First-principles data

Q: What does r²SCAN give for H_i at the Sb-terminated core of the 30° Shockley partial in aluminum antimonide in #216 (Burgers vector 1/6⟨112⟩, line along ⟨110⟩, glide plane (111), core structure: glide set, with its core atoms paired along the line, one defect per 17.5 Å of line)?
A: The shortest interatomic distance from H in the bulk crystal (charge state -1) is 1.84 Å and the Löwdin partial charge of H in the bulk for the -1 charge state is -0.22 e.